- rhombohedral MnCoFe<sub>6</sub> (R-3m): MEAM (force field) (remark: without LO-TO splitting) highest zone-center phonon frequency 286 cm⁻¹
- orthorhombic Mg<sub>3</sub>Hg<sub>3</sub>Zn<sub>2</sub>Se<sub>8</sub> (Cmm2): LDA mean electron effective mass 0.07 electron masses
- monoclinic LuYNi<sub>4</sub>Si<sub>4</sub> (C2/m), +0.75% biaxial strain in the (001) plane: PBEsol longest distance from Si to its first shell of neighbours 2.392 Å, strain normal to the (001) plane -0.549 %
- monoclinic HfTiNb<sub>2</sub>Si<sub>4</sub> (Pm), -0.75% biaxial strain in the (100) plane: PET-OMAD-S (machine-learned potential) energy relative to the unstrained cell 1.712 meV/atom, mean in-plane stress, positive in tension -2.450 GPa
- monoclinic Ga<sub>2</sub>Al<sub>4</sub>As<sub>3</sub>Sb<sub>3</sub> (Cm), +6.75% shear strain between [100] and [010]: BLYP (remark: doubtful: the gap is so narrow that the bands may be crossed or inverted) calculated smallest direct gap 0.141 eV
- monoclinic Bi<sub>2</sub>Sb<sub>4</sub>SeTe<sub>8</sub> (Cm), +4.5% biaxial strain in the (100) plane, other dimensions held: PBE+D3(BJ) (remark: doubtful: the gap is so narrow that the bands may be inverted) mean electron effective mass 0.12 electron masses
- CSi3 (R-3m): PBEsol+SOC density of states within about 0.2 eV of the Fermi level 0.401 states/eV per atom, mean Fermi velocity 6.932 10⁵ m/s
- monoclinic CrPdOSe (Pm): LDA volume 13.5 Å³ per atom